Calculated properties

crystal; symmetry; case; functional; remark; result
amorphous Ga-Zn oxide (Ga:Zn = 2:1); -; "O atom (bonded to 2 Ga and 1 Zn; 3.15 Å from the defect) at an O vacancy holding two H (charge +2; as one H on metal and a hydroxyl; the missing O was bonded to 2 Ga and 2 Zn; nearest metals Ga at 1.7 Å, Ga at 2.3 Å, Zn at 2.4 Å, Zn at 2.5 Å and Ga at 3.5 Å)"; DFT-r2SCAN; "such values missed their lab check; a learned potential made the glass"; "¹⁷O quadrupole coupling constant (C_Q) 4.78 MHz; asymmetry parameter η of the electric field gradient tensor 0.61"
amorphous As2Se3; -; one NO molecule, at one cell's bottleneck, centred 1.96 Å from the nearest atom of the undisturbed glass, closest contact N to Se 2.66 Å; PBE0-D3(BJ) on r²SCAN+rVV10 geometries; "not checked against measurements; a learned potential made the glass; the search can miss sites where the gas takes an electron or reacts"; "Ea for permeation (highest transition state on the easiest route through the glass vs. the free gas) 0.58 eV; migration energy Em (deepest site to the peak of the lowest-barrier path across the glass) 0.77 eV"
4H-silicon carbide; -; missing C atom adjacent to Si-site Sc (V_C–Sc_Si), 4H polytype, charge 0, spin 1/2, on the hexagonal site of C and the quasi-cubic site of Si, about Cs symmetry, nucleus: Sc with 4 C at 2.13 to 2.91 Å, part of the defect, 2.84 Å from the atom with the most spin; r²SCAN on HSE06 geometries; transition-metal guests' couplings missed their lab check; "isotropic ⁴⁵Sc hyperfine coupling constant A_iso 23.8 MHz; axial ⁴⁵Sc HFC parameter b (A∥ = A_iso + 2b) 12.9 MHz"
gaseous V(NtBu)Cl3; -; name: (tert-butylimido)trichlorovanadium; ωB97X-D3(BJ); -; "V Hirshfeld charge 0.37 e; net charge on the tert-butylimido ligand from Hirshfeld population analysis 0.06 e; Hirshfeld charge q(Cl) per atom -0.14 e"
iodine-passivated Si(100)-2×1 surface with one iodine atom on each dimer atom; -; etch step (*Si)2(*SiI)SiI + H2O(g) → (*Si)2SiI(OH) + *SiHI (H2O breaking the Si-Si dimer bond), simulation box with 1.18 nm² in-plane area; transition-state theory on rev-vdW-DF2//r²SCAN+rVV10; "r2SCAN+rVV10 missed its lab check on barriers; a higher saddle may lie on the way; a lower path may exist; includes the strain of a crowded layer"; "common logarithm of the rate in s⁻¹ per empty site for crossing the barrier from the gas at 1 Torr and 25 °C -30.3; common logarithm of the rate in s⁻¹ per empty site for crossing the barrier from the gas at 1 Torr and 250 °C -16.3; common logarithm of the rate in s⁻¹ per empty site for crossing the barrier from the gas at 1 Torr and 600 °C -8.7; log base 10 of the per-second reaction rate constant of the adsorbed species at 25 °C -24.0"
Ni atom inserted into amorphous Si₂N₂O; -; q = +2, ensemble mean over amorphous models, lowest-energy site in each; DFT-r2SCAN; "a learned potential made the glass; the guest binds to a flaw of the glass in some cells"; "Bader charge of Ni 1.19 e; total magnetic moment 2 Bohr magnetons"
hydroxylated α-Al2O3(0001), with 15.3 bridging OH per nm²; -; those unreacted O-H bonds that were held in place (19 per cell) around the step O-MoF5* + H2O → O-MoF4(OH)* + HF (earlier: MoF6 binds at O-H and loses F as HF), 1.4 nm² cell; finite-field PBEsol; "not checked against measurements; each bond is taken as a local mode"; combined infrared band strength of their stretches prior to the step, for polarisation normal to the surface 247 km/mol
a-InGaO (In:Ga = 2:1); -; "O atom (bonded to 4 In; 3.15 Å from the defect) at interstitial H (charge -1; as a hydroxyl; nearest metals Ga at 2.3 Å, In at 2.4 Å, In at 2.5 Å, In at 2.7 Å and In at 2.8 Å)"; HSE06 on r²SCAN geometries; "such values missed their lab check; a learned potential made the glass; it may ionize in a larger cell; metals trap two of the electrons, and in HSE06 such forms are almost never as stable as charge +1"; ¹⁷O quadrupole coupling constant (C_Q) 1.82 MHz
unpassivated AlN(101̄0) surface; -; "etch step *Al + *NH2 + HCl(g) → *Al-Cl + NH3(g) (HCl turning NH2 into NH3; once the site has reacted with 2 HCl), simulation box with 0.93 nm² in-plane area"; HSE06-D3(BJ)//r²SCAN+rVV10; -; "calculated thin-slab bandgap (before the etch step, surface states included) 3.99 eV; highest occupied level of the slab relative to the vacuum level before reaction -7.36 eV; E_LUMO − E_vac of the slab before reaction -3.37 eV; calculated band gap Eg of the thin slab after reaction (surface states included, any gas-phase product removed) 3.95 eV; slab HOMO energy vs. vacuum after reaction, with any gas-phase product removed -7.76 eV; vacuum-referenced energy of the slab's lowest unoccupied state after reaction and desorption of any volatile product -3.80 eV"
an SnS-type monolayer of Ge2SSe (Ge and S above, Ge and Se below); -; in a form with the polar displacement along the diagonal, on its own relaxed lattice; r²SCAN+rVV10; "not checked against measurements; the gap closes away from the polar form, so it's sensitive to the k-mesh"; total energy minus that of the polar form 121.79 meV per 4-atom cell
gaseous SiF(OMe)3; -; name: fluorotrimethoxysilane; binary-encounter-Bethe (BEB) theory on G0W0 levels//ωB97X-D3(BJ); not checked against measurements; electron energy at the peak of the ionisation cross section 88 eV
Ni3Si; Pm-3m; Sn migration by the interstitial mechanism; DFT-r2SCAN; -; "net Bader charge of the Sn atom in the transition state 0.38 e; m_Sn at the TS 0 Bohr magnetons; relaxation volume ΔV_rel at the transition state 33.7 Å^3; closest Sn-Ni contact in the saddle-point configuration 2.25 angstrom; closest Sn-Si contact in the saddle-point configuration 2.46 angstrom"
V_In–H complex near the a-HfO₂/a-In₂O₃ interface; -; within non-crystalline In₂O₃, 3.0 Å from interface no. 1; DFT-r2SCAN; "one site in one model; includes a wider rearrangement of the stack; its depth differs with its charge; not checked against measurements"; binding energy of H relative to a free H atom (positive if bound), charge state +1 before and after binding 4.04 eV
α-quartz SiO₂(101̄0) surface with 7.6 vicinal Si-OH groups per nm²; -; etch step (*O)3Si(OH) + HF(g) + HF(g) → (*O)2SiF(OH) + *OH + HF(g) (HF breaking the Si-O back bond, with a second HF as the proton's relay), simulation box with 1.31 nm² in-plane area; transition-state theory on rev-vdW-DF2//r²SCAN+rVV10; "r2SCAN+rVV10 missed its lab check on barriers; the products lie above the transition state; this method's largest rise lies between other states"; "log base 10 of the per-second reaction rate constant of the adsorbed species at 25 °C -17.4; log base 10 of the per-second reaction rate constant of the adsorbed species at 250 °C -5.0; log base 10 of the per-second reaction rate constant of the adsorbed species at 600 °C 1.6"
subsurface interstitial N under the Al-terminated γ-TiAl(110) surface; -; indices of the four-atom cell, 1.5 N atoms/nm², most stable site 2.15 to 5 Å deep; BEEF-vdW on rescaled rev-vdW-DF2 geometries; the same calculation in rev-vdW-DF2 missed its lab check on pure metals; "incorporation energy of N with μ_N = E(NH₃) − 3/2 E(H₂) (gas-phase molecules, negative when exothermic) -0.95 eV; ΔE relative to on-surface N 0.08 eV"
A-lanthanum(III) oxide; -; O-site N (N_O), spin-polarized, total moment 2 μB at charge state +3 and 1 μB at charge state +2; HISS; one charge is never the lowest (negative U); "mass-weighted displacement ΔQ between charge states +3 and +2 4.37 amu^½ Å; maximum atomic displacement between charge states +3 and +2 0.37 angstrom"
IrCl₃* → IrCl₂* + Cl* elementary reaction on Si-terminated IrSi ((011) facet, axes b < a < c) with an Ir precoverage of 19.1 per nm²; -; slab area 1.57 × 10⁻¹⁴ cm² per cell; harmonic transition-state theory on r²SCAN+rVV10//rev-vdW-DF2; "the same calculation in rev-vdW-DF2 missed its lab check on clean surfaces' barriers; the surface itself rearranges; an adsorbed state may be short-lived; it may split as it lands; may be too fast, as any rise to the separated fragments isn't counted"; "log10(k1/s⁻¹), forward step, T = 200 °C 12.2; log10(k1/s⁻¹), forward step, T = 300 °C 12.2; log10(k1/s⁻¹), forward step, T = 400 °C 12.3"
wurtzite ZnO; P63mc; Tc on Zn's site, net spin 2 μB at charge +3 and 1 μB at charge +2; DFT-HSE06; "the spin is unsure; such barriers missed their lab check, and real ones can be far lower"; "Marcus barrier for electron capture in charge state +3 0.04 eV; hole capture barrier Eb (classical, CCD, initial charge state q = +2) 0.08 eV; Marcus barrier for valence-band hole capture by the +2 charge state 0.06 eV"
amorphous In-Ga-Zn oxide (In:Ga:Zn = 2:1:3); -; "Zn atom (bonded to 5 O; to 4 O without the defect; 2.30 Å from the defect) at interstitial H (charge -1; as a hydroxyl; nearest metals Zn at 2.3 Å, Zn at 2.4 Å, Ga at 2.7 Å, Zn at 2.9 Å and Ga at 3.0 Å)"; DFT-r2SCAN; "not checked against measurements; a learned potential made the glass; it may ionize in a larger cell; metals trap two of the electrons, and in HSE06 such forms are almost never as stable as charge +1; without the cell's charged background, about 0.2 eV higher per unit of positive charge; with the core hole its sign may differ"; "initial-state ΔBE(Zn 1s) vs. the Zn mean in the defect-free film -0.35 eV; ΔEB(Zn 1s, initial state) with respect to the same site in the defect-free cell -0.82 eV"
the gas-phase protolysis W(CH3O)Cl5 + CH3OH → W(CH3O)2Cl4 + HCl; -; -; PW6B95-D3(BJ)//ωB97X-D3(BJ) (ωB97X-V for some structures); "the same calculation in ωB97M-V missed its lab check on activation energies; part of the path wasn't followed, so the barrier may be higher"; 298 K activation enthalpy for the singlet channel measured from the separated-reactant asymptote 62.4 kJ mol⁻¹
β-Si3N4(0001) with 6.0 NH2 and 6.0 NH per nm²; -; "band of the bend of CH bonded to two C and Ru (mixed with the C-C stretch of CH bonded to two C and Ru; the highest in wavenumber of 4 such; 2 modes per cell) at the reacting site after the step N-H* + RuCp2 → N-Ru(C5H5)* + CpH, 1.5 nm² cell"; DFT-PBEsol; "not checked against measurements; the product may have lower forms"; IR intensity per cell from the dynamic dipole normal to the surface 2.9 km/mol
luzonite-type Ga₀.₇₅Al₀.₂₅As; -; Al-site Sr (Sr_Al), ordered phase of the alloy; DD-RSH-CAM; "a lower state may be missing; this method missed its lab check"; "charge-state transition level (0/-) referenced to the VBM 0.52 eV; charge-state transition level (0/-) under the CBM 1.37 eV"
Ta-doped rutile GeO₂ (P42/mnm) with 2.08% of the Ge sites substituted (7.5×10²⁰ cm⁻³); -; periodic dopants in charge state q = 0, undoped lattice parameters from r2SCAN, w/o SOC; TASK on r²SCAN geometries; not checked against measurements; "centre energy of the second-lowest majority-spin Ta d band in the conduction band relative to Ev 5.54 eV; lower edge of the second-lowest majority-spin Ta d resonance in the conduction band relative to the valence band maximum 5.52 eV; top of the second-lowest spin-majority Ta d sub-band lying in the conduction band relative to the valence band maximum 5.59 eV; occupation of the second-lowest resonant Ta d level in the conduction band, spin-majority channel 0.0 %; share on Ta of the second-lowest majority-spin Ta d level in the conduction band 73 %"
SiH₂Cl₂* → SiH₂Cl* + Cl* over Si-terminated NiSi₂(111) in the presence of 1.7 PF₃ per nm²; -; slab area 1.15 × 10⁻¹⁴ cm² per cell; RPBE//rev-vdW-DF2; only an estimate, as no saddle converged; transition-state energy relative to that on the clean surface, both referenced to the gas phase -0.09 eV